Computed values

Crystal; System; Functional; Remark; e33 [C/m²]
tin-doped wurtzite Zn0.67Mg0.33O (2.08% of the cation sites) with 2.08% compensating cation vacancies; zero pressure, one Zn30Mg16SnO48 SQS, single-domain state; DFT-HSE06; "not checked against measurements; linear only in small strains; functionals disagree widely"; 1.69